Simulation summary

- 4H-SiC, Ti_Si–Mg_Si complex, Si(k) and Si(k) sites, total magnetization 2 μ_B (q = 0) and 1 μ_B (q = -1): HISS (remark: the spin is unsure; such barriers missed their lab check, and real ones can be far lower) Marcus activation energy for hole capture by the defect in charge state -1 0.10 eV